DFT results

r2SCAN+D3(BJ) run on Sb2O3 [P2_1/m, monoclinic], at 6 GPa finished: a-axis lattice constant = 6.525 angstrom, lattice parameter b = 7.211 angstrom, unit-cell parameter c = 6.623 angstrom, crystal density = 6.484 g/cc, average nearest-neighbor distance = 1.979 angstrom, shortest Sb–neighbor distance in the first coordination shell = 1.962 angstrom; vs experiment: Sb2O3 (valentinite, orthorhombic, Pccn) at ambient pressure: density = 5.8292 g/cm³ (X-ray)
HSE run on CsKNb2O6 [Amm2], on the lattice of RbKNb2O6 finished: average nearest-neighbor distance = 2.057 angstrom, ⟨d_NN⟩ (Cs site, 12-fold coordination) = 2.917 angstrom
LDA run on VPt7 [Fm-3m], at 4 GPa finished: average DOS within approximately ±0.2 eV of the Fermi level = 1.427 states/eV per atom, spin polarization around the Fermi energy = 26.24 %, highest spin magnetic moment among all atomic sites = 1.014 Bohr magnetons
r²SCAN run on LaN2 [Fm-3m, cubic] finished: a-axis lattice constant = 5.836 angstrom, crystal density = 5.577 g/cc, average nearest-neighbor distance = 2.527 angstrom
HSE12s run on Ag3Ga2 [C2/m, monoclinic] finished: average DOS within approximately ±0.2 eV of the Fermi level = 0.207 states/eV per atom
WC run on Ba2MnZn2As2O2 [I4/mmm, tetragonal], alternating spin-up and spin-down (101) planes finished: magnetic moment = 0.00 μ_B/atom
r²SCAN run on Ni7Ag2 [P-62m, hexagonal], in the unit cell of Ni7Cu2 finished: average DOS within approximately ±0.2 eV of the Fermi level = 1.052 states/eV per atom, spin polarization around the Fermi energy = -74.47 %, highest spin magnetic moment among all atomic sites = 0.810 Bohr magnetons
SevenNet-l3i5 (machine-learned potential) run on Cu2GaScO4 [P-3m1, trigonal] finished: elastic modulus C44 = 24.88 GPa, Poisson's ratio (Hill) = 0.353, polycrystalline longitudinal elastic wave velocity v_l = 6.322 km s⁻¹, transverse wave speed c_T in a polycrystalline solid = 3.010 km s⁻¹, Debye characteristic temperature from elastic data = 438.1 K
GGA-PBEsol run on Cs2HfBr5I [I4mm, tetragonal] finished: hole conductivity effective mass (directional harmonic mean) = 0.826 mₑ
OFR2 run on Ag2CuIn2 [C2/m], +1.5% biaxial strain in the (010) plane finished: average DOS within approximately ±0.2 eV of the Fermi level = 0.304 states/eV per atom
r2SCAN+D3(BJ) run on Hf2Sn3S2Se8 [P3m1, trigonal], +1.5% equibiaxial strain in (0001) finished: ΔE vs. the undeformed cell = 4.868 meV/atom, half-trace of the in-plane stress tensor (compression negative) = 2.059 GPa
GGA-PBEsol run on InAl4As4Sb [R3m, rhombohedral] finished: formation energy from the elements = -0.29 eV/atom